Within PW91, AlB2N2P in Cm, no. 8 is found to have a density of states within about 0.2 eV of the Fermi level of 0.098 states/eV per atom. graphite (C) in P6_3/mmc, no. 194 (+1% (0001) biaxial strain) was studied in GFN1-xTB (tight binding), where its energy relative to the unstrained cell equals 7.784 meV/atom and its mean in-plane stress, positive in tension equals 14.24 GPa.